Simulation summary

formula & space group & case & theory & remark & result \\
\hline
VSiC2 & R3m & - & GGA-PBEsol & - & V/N 11 Å³ per atom \\
Sc$_4$YN$_5$ & Immm, no. 71 & - & GGA-PBEsol & - & formation enthalpy -2.0 eV atom⁻¹ \\
ilmenite-type nickel titanium trioxide & - & neutral missing O atom (v$_\text{O}$), supercell of 40 atoms & GGA-PBEsol & not the ground state & mean radial shift ⟨Δr⟩ of the defect's first neighbours (negative if inward) 0.060 Å; max. displacement of host atoms 0.324 Å \\
B20 ruthenium monosilicide & - & Al substituting for Si (Al$_\text{Si}$), 1/16 substitution & GGA-PBEsol & - & substitution energy 0.3 eV \\